Calculated properties

Crystal & System & Functional & Result \\
\hline
gaseous Ge(OMe)4⁺ & doublet, cation of: tetramethoxygermane & ωB97X-D3(BJ) & distance from the Ge centre to the nearest ligand O atom 1.710 Å; center-to-ligand d$_{max}$(Ge–O) 1.982 Å; smallest ∠(O–Ge–O) 97 °; largest O–Ge–O bond angle 118 ° \\
gaseous Ge(OH)(dmamp) & name: (1-dimethylamino-2-methyl-2-propoxo)(hydroxo)germanium & ωB97X-D3(BJ) & distance from the Ge centre to the nearest ligand O atom 1.824 Å; center-to-ligand d$_{max}$(Ge–O) 1.845 Å; Ge–N distance 2.178 Å; narrowest N–Ge–O angle 80 °; maximum N–Ge–O valence angle 87 °; θ(O–Ge–O) 99 ° \\
gaseous GeO(OH)⁻ & singlet, anion of: hydroxooxogermanium & ωB97X-D3(BJ) & distance from the Ge centre to the nearest ligand O atom 1.684 Å; center-to-ligand d$_{max}$(Ge–O) 1.876 Å; θ(O–Ge–O) 103 ° \\
gaseous Ge(OH)(acac) & name: (acetylacetonato)(hydroxo)germanium & ωB97X-D3(BJ) & distance from the Ge centre to the nearest ligand O atom 1.817 Å; center-to-ligand d$_{max}$(Ge–O) 1.962 Å; smallest ∠(O–Ge–O) 88 °; largest O–Ge–O bond angle 91 ° \\